Computed values

NaNi2Al2Ge2SbO12 (space group P-1) by r2SCAN+U => K$_{0}$ 69 GPa
monoclinic Br6 Er3 Tb1 (space group P2/m, No. 10) by r2SCAN+rVV10 => V/N 30.4 Å^3/atom